Computed values

## orthorhombic Zr3TiO8 (Fmm2, #42)
an optimally tuned hybrid (PBE-based) results
tuned fraction of short-range exact exchange: 24.2 %
spread of the Wannier function used for tuning: 1.09 Å²

## trigonal InGeTe3 (P-31m, #162)
an optimally tuned hybrid (PBE-based) results
tuned fraction of short-range exact exchange: 22.3 %
spread of the Wannier function used for tuning: 7.00 Å²

## tetragonal CdZnSi2P4 (I-4, #82)
an optimally tuned hybrid (PBE-based) results
tuned fraction of short-range exact exchange: 22.7 %
spread of the Wannier function used for tuning: 3.07 Å²

## BaPbSi2O6 (P21)
an optimally tuned hybrid (PBE-based) results
tuned fraction of short-range exact exchange: 34.4 %
spread of the Wannier function used for tuning: 1.38 Å²